Simulation summary

compound & space group & case & theory & result \\
\hline
Y3Sc4N7 & R3m & Sr substituting for Y (site 3 of 3), 1 in 9 & r2SCAN+D3(BJ) & ΔE_sub 3.99 eV \\
Nb2Cr2CN & P4mm & - & DFT (PBEsol) & atomic volume 11.1 Å³ per atom \\